Calculated properties

WGe2 (I4/mmm), (100) surface, 8.3-Å-thick slab by DFT-r2SCAN -> DOS within ~0.2 eV of E_F 0.493 states/eV per atom
CoLiAs (P4/nmm), (001) surface, 18.2-Å-thick slab by LDA (VWN) -> DOS within ~0.2 eV of E_F 0.830 states/eV per atom
CaGe (Cmcm) by DFT-PBE -> DOS within ~0.2 eV of E_F 0.429 states/eV per atom
TiWC2 (R-3m) by r²SCAN+SOC -> DOS within ~0.2 eV of E_F 0.285 states/eV per atom, mean Fermi speed 6.447 10⁵ m/s
MoVLi2O4 (C2/m) by DFT (LDA) -> DOS within ~0.2 eV of E_F 0.383 states/eV per atom
Fe2PtNi9 (P-3m1), (0001) surface, 12.4 Å film by DFT-PBE -> DOS within ~0.2 eV of E_F 1.150 states/eV per atom, spin polarization around the Fermi energy -70.58 %, largest local magnetic moment (spin contribution) 3.064 μB
WNbO4 (Cmmm), (100) surface, 3.5-Å-thick slab by DFT-PBEsol -> DOS within ~0.2 eV of E_F 0.604 states/eV per atom
AgCo (P63/mmc) by DFT-PBEsol -> DOS within ~0.2 eV of E_F 1.172 states/eV per atom, mean Fermi speed 2.962 10⁵ m/s, spin polarization around the Fermi energy -74.67 %, shear modulus (VRH average) 56.48 GPa, VRH Young's modulus 151.3 GPa, elastic stiffness c11 270.3 GPa
AlNi (P6/mmm), (10-11) surface, 10.5-Å-thick slab by DFT (LDA) -> DOS within ~0.2 eV of E_F 0.528 states/eV per atom
1T-TiSe2 by DFT-r2SCAN -> DOS within ~0.2 eV of E_F 0.245 states/eV per atom, mean Fermi speed 3.930 10⁵ m/s
ZrTi2CN2 (P3m1), (11-20) surface, 4.6-Å-thick slab by DFT (LDA) -> DOS within ~0.2 eV of E_F 0.369 states/eV per atom
rock-salt HfN (Fm-3m) by DFT-PBE -> DOS within ~0.2 eV of E_F 0.304 states/eV per atom, mean Fermi speed 10.85 10⁵ m/s